Bi$_2$O$_2$S (bismuth oxysulfide) in Pnnm, Cl$_{O}$ center / a hydrogen-like model (on r²SCAN's band mass) (remark: a hydrogen-like estimate) / donor ionization energy 0.00 eV / depth of the deepest CTL from the closest band edge 0.00 eV
orthorhombic perovskite barium titanium oxide, S$_{i}$ center / r²SCAN, against HSE06's band edges / donor ionization energy 1.63 eV / depth of the deepest CTL from the closest band edge 1.63 eV
BeZnGe2As4 in I-42m, interstitial H / a hydrogen-like model (on r²SCAN's band mass) (remark: a hydrogen-like estimate) / donor ionization energy 0.01 eV / depth of the deepest CTL from the closest band edge 0.01 eV
monoclinic calcium gallate, Cr$_{Ga}$ center / r²SCAN, against HSE06's band edges / donor ionization energy 1.78 eV / depth of the deepest CTL from the closest band edge 1.78 eV / defect acceptor level above the valence band edge 4.85 eV
Sr4Bi2O in I4mm, I on O's site / a hydrogen-like model (on r²SCAN+rVV10's band mass) (remark: a hydrogen-like estimate) / donor ionization energy 0.01 eV / depth of the deepest CTL from the closest band edge 0.01 eV
Y$_2$Si$_2$O$_7$ (YDS) in P2$_1$/m, H$_{i}$ center / r²SCAN, against HSE06's band edges / donor ionization energy 2.93 eV / depth of the deepest CTL from the closest band edge 2.93 eV / defect acceptor level above the valence band edge 4.14 eV / formation energy of interstitial H⁺ with the Fermi level at the valence band maximum (H$_2$ gas reference) -2.13 eV
Y$_2$Mo$_3$O$_{12}$ (yttrium molybdate) in Pba2, Sn$_{Mo}$ center / r²SCAN, against HSE06's band edges / donor ionization energy 2.91 eV / defect acceptor level above the valence band edge 2.12 eV
Cu$_2$InAlTe$_4$ in I-4, vanadium atom occupying a Cu lattice site / r²SCAN+rVV10, against HSE06's band edges / donor ionization energy 0.45 eV / depth of the deepest CTL from the closest band edge 0.45 eV / photon energy ħω_max at the maximum of the defect emission band 0.91 eV / classical capture barrier height in the configuration coordinate diagram 1.08 eV
CdZnGe$_2$P$_4$ in I-4, C$_{i}$ center / r²SCAN, against HSE06's band edges / donor ionization energy 1.05 eV / depth of the deepest CTL from the closest band edge 0.79 eV
CuGa$_3$As$_2$Te$_2$ in P-4m2, Li$_{i}$ center / a hydrogen-like model (on r²SCAN+rVV10's band mass) (remark: a hydrogen-like estimate) / donor ionization energy 0.01 eV / depth of the deepest CTL from the closest band edge 0.01 eV
CuBC$_4$N$_4$ (copper(I) tetracyanoborate) in P-43m, Li$_{i}$ center / r²SCAN, against HSE06's band edges / donor ionization energy 1.70 eV / defect acceptor level above the valence band edge 3.13 eV / depth of the deepest CTL from the closest band edge 1.70 eV
9R perovskite barium metasilicate, P$_{i}$ center / r²SCAN, against HSE06's band edges / donor ionization energy 1.85 eV / defect acceptor level above the valence band edge 3.46 eV / depth of the deepest CTL from the closest band edge 2.49 eV